Computed values

Task: estimate the r2SCAN meta-GGA result for the (2-32) facet of CuMn2V3P6O24 (P1) (remark: perhaps lowered by a distortion).
Answer: surface formation energy 0.70 J/m²

Task: estimate the a fit to the RPA's screening (on r²SCAN's bands) result for HgTl2SiTe4 (I-42m).
Answer: range-separation parameter 1.17 Å⁻¹